Simulation summary

Crystal & Space group & Theory & Remark & Energy of mixing ΔE_mix (reference states: BaSnO3 and BaPbO3, both in space group Pm-3m) [meV atom⁻¹] \\
\hline
cubic Ba2SnPbO6 & Fm-3m & DFT-PBEsol & doubtful: the cell and its end members may not have kept one structure & 3.150 \\